| formula | symmetry | system | theory | remark | result |
|---|---|---|---|---|---|
| bare anatase TiO2(101) | - | N atom (in C4H12HfN2; bonded to 2 C and Hf, and to Ti of the surface) of the adsorbed product of the step Hf(NMe2)3* → Hf(NMe2)2* + NMe2* (earlier: Hf(NMe2)4 dissociates at its bond to NMe2), coverage 0.86 per nm² | HSE06 ΔSCF on r2SCAN+rVV10 geometries | its lab check passed, but had no case like this; the product may have lower forms | E_B(N 1s) (adsorbate-free surface E_vac = 0, calibrated to one experimental line) 403.42 eV |
| alpha-Al2O3 | R-3c | Re on Al's site, in its lowest form at each charge | DD-r2SCAN | the supercell may bias an open shell's anisotropy; not checked against measurements | rate of change of the formation energy with equibiaxial tensile strain in (001), charge +1, Fermi level at the top of the valence band -140 meV/%; formation energy change per unit tensile strain under [100] uniaxial stress, q = +1, E_F at the valence band maximum -50 meV/% |